Computed values

Crystal, Symmetry, System, Method, Remark, Result
TiWSi4(110) slab, "F222, orthorhombic", 6.1 Å thick, DFT (PBE), -, mean nearest-neighbor separation 2.449 Å; film thickness (nucleus to nucleus) 5.588 Å; minimum nearest-neighbour distance 2.360 Å
LiGaSSe, "P3m1, trigonal", "neutral point defect V_Li, 36-atom cell, chemical potentials of the pure elements", DFT (PBEsol), doubtful: it includes the strain energy of another functional's geometry, formation energy E_f 2.55 eV
zinc-blende ZnS, F-43m, "(110) surface, 15.2 Å film", r²SCAN+D3(BJ), doubtful: it includes the strain energy of another functional's geometry, surface energy γ 0.71 J/m^2
platinum, -, "slab model of the (111) surface, with a thickness of about 14 Å", DFT (PBEsol), -, a 2.767 Å; mean nearest-neighbor separation 2.762 Å; separation of the outermost nuclei along the surface normal 11.30 Å
Bh CoPt(11-20) slab, "P-6m2, hexagonal", 8.0 Å thick, DFT (LDA), -, electronic DOS in a window of about ±0.2 eV centered on the Fermi energy 1.463 states/eV per atom; spin polarisation near the Fermi level -69.34 %; largest local spin magnetic moment μ_spin 1.935 μ_B
FeNiTlS2, "I-4m2, tetragonal", -, DFT (PBE), not the ground state; doubtful: it includes the strain energy of another functional's geometry, heat of formation -0.34 eV atom⁻¹
MgCdHgTe3, "P3m1, trigonal", -, DFT (PBE), -, calculated largest spacing between adjacent energy levels near the Fermi level 0.317 eV; calculated energy separation between the highest filled and lowest empty states 0.317 eV
VNbO4(100) slab, "Imm2, orthorhombic", 5.9 Å thick, DFT (PBEsol), -, mean nearest-neighbor separation 1.829 Å; film thickness (nucleus to nucleus) 5.194 Å; minimum nearest-neighbour distance 1.792 Å
GeSiN2O, "Cm, monoclinic", -, DFT (PBE), -, electron effective mass 0.45 m0
ZrNb3C4, "R-3m, rhombohedral", "neutral point defect V_Nb (site 2 of 2), 32-atom cell, chemical potentials of the pure elements", DFT (PBEsol), -, formation energy E_f 5.44 eV
HfZrTaSe6, -, "point defect Bi_Se (next to 2 Ta and 1 Zr) in a sheet, 1 of 18 replaced", DFT (r2SCAN), doubtful, WF 4.89 eV
Nb3AlC2, "P63/mmc, hexagonal", "neutral point defect V_Nb (3-fold site), 48-atom cell, chemical potentials of the pure elements", DFT (r2SCAN), -, formation energy E_f 3.86 eV
Ti2ZrVGe2Si6, "C222, orthorhombic", -, DFT (PBEsol), -, heat of formation -0.56 eV atom⁻¹
MnNi3O4, "P2/m, monoclinic", "point defect Fe_Mn, 1 of 4 replaced", DFT (r2SCAN), -, electronic DOS in a window of about ±0.4 eV centered on the Fermi energy 0.132 states/eV per atom; spin polarisation near the Fermi level 34.09 %; total spin moment ms of the cell 0.961 μ_B; largest local spin magnetic moment μ_spin 4.085 μ_B
MnVO4, -, "slab model of the (100) surface, film thickness ca. 10 Å, Miller indices {110} referred to the underlying tetragonal lattice", DFT (PBE), -, electronic DOS in a window of about ±0.2 eV centered on the Fermi energy 0.211 states/eV per atom; spin polarisation near the Fermi level 72.78 %; largest local spin magnetic moment μ_spin 3.560 μ_B
Al4PAs2Sb, "P-42m, tetragonal", "neutral point defect V_As, 64-atom cell, chemical potentials of the pure elements", DFT (r2SCAN), -, formation energy E_f 3.85 eV